Calculated properties

crystal; space group; system; method; remark; γ_surf [J/m^2]
Fe3Mn (11-20); P-6m2; film 7.3 angstroms in thickness; SevenNet-0 (machine-learned potential); -; 2.22
2H-AlAuO2 (10-10); -; film 12.7 angstroms in thickness; MACE-MPA-0 (machine-learned potential); -; 0.82
Re2N; P63/mmc; (10-10) surface, 4.9 Å film; PBE; doubtful: it includes the strain energy of another functional's geometry; 1.77
ordered Cd0.5Zn0.5S0.75Te0.25 (11-20); P3m1; film 10.1 angstroms in thickness; PBEsol; -; 0.17
W3GeSi5 (010); Fmm2; film 20.7 angstroms in thickness; PBE; -; 2.30
L12 MnNi3 (111); -; film 4.0 angstroms in thickness; MACE-MPA-0 (machine-learned potential); -; 1.71
bismuth disulfide (001); C2/m; film 22.0 angstroms in thickness; PBEsol; -; 0.21
SnZnNiFe (110); P4mm; film 6.4 angstroms in thickness; PBE; -; 0.72
HfSi4C5; I-4; (100) surface, 10.6 Å film; PBE; doubtful: it includes the strain energy of another functional's geometry; 3.40
AlIn2Sb3 (100); I-4m2; film 9.1 angstroms in thickness; WC; doubtful: it includes the strain energy of another functional's geometry; 0.52
GaInO3 (0001); R-3; film 4.7 angstroms in thickness; PBE; doubtful: it includes the strain energy of another functional's geometry; 1.19
cadmium(II) telluride (110); -; film 4.6 angstroms in thickness; PET-MAD-S 1.6 (machine-learned potential); -; 0.24
PbMgSeTe (11-20); R3m; film 6.4 angstroms in thickness; LDA; doubtful: it includes the strain energy of another functional's geometry; 0.61
TaNb2C3; Immm; (001) surface, 14.3 Å film; vdW-DF-cx; doubtful: it includes the strain energy of another functional's geometry; 3.52
Ni4MoV (100); C2/m; film 6.3 angstroms in thickness; PET-OMat-S (machine-learned potential); -; 2.35
Cd2AsCl (11-20); P3m1; film 6.8 angstroms in thickness; PBE; -; 0.14
cubic boron monoarsenide (110); -; film 5.1 angstroms in thickness; PBEsol+D3; doubtful: it includes the strain energy of another functional's geometry; 1.98
GaSc2N3 (001); I4/mmm; film 13.2 angstroms in thickness; PBEsol; -; 1.08
PtBaSb (11-20); P-6m2; film 4.6 angstroms in thickness; PET-MAD-S 1.6 (machine-learned potential); -; 0.68
Sn2CuCoNb2 (11-20); P3m1; film 4.3 angstroms in thickness; PBE; doubtful: it includes the strain energy of another functional's geometry; 1.01
WGeSi (100); I4mm; film 8.2 angstroms in thickness; optB86b-vdW; doubtful: it includes the strain energy of another functional's geometry; 2.53
K2NaAlAs2; Ibam; (010) surface, 7.6 Å film; LDA; doubtful: it includes the strain energy of another functional's geometry; 0.23
FeCo (100); Cmmm; film 8.5 angstroms in thickness; r2SCAN; doubtful: it includes the strain energy of another functional's geometry; 2.76
PdTiSi2 (010); P21/m; film 5.3 angstroms in thickness; PW91; doubtful: it includes the strain energy of another functional's geometry; 1.39
ordered SrHf0.5Ti0.5O3 (100); I4/m; film 5.5 angstroms in thickness; LDA; -; 1.25
Fe2CoNi; Pmmm; (110) surface, 6.1 Å film; MEAM (force field); -; 2.02
CaF2-type cobalt disilicide (111); -; film 6.1 angstroms in thickness; PBE; doubtful: it includes the strain energy of another functional's geometry; 1.40
TiGeSi (001); C2/c; film 6.5 angstroms in thickness; PW91; doubtful: it includes the strain energy of another functional's geometry; 1.68
HfSiS (100); P4/nmm; film 7.0 angstroms in thickness; PET-OMat-S (machine-learned potential); -; 1.49
ordered Hf0.5Ti0.5O2 (001); P2/c; film 7.7 angstroms in thickness; PET-MAD-S 1.6 (machine-learned potential); -; 1.32
Ti4CN3 (11-20); R-3m; film 7.5 angstroms in thickness; PET-OMat-S (machine-learned potential); -; 2.83
CrAgTe2 (11-20); R3m; film 4.1 angstroms in thickness; MACE-MPA-0 (machine-learned potential); -; 0.24